Computed values

tetragonal LiSrNbS<sub>4</sub> (I-4) / r²SCANh / calculated VBM–CBM gap 2.37 eV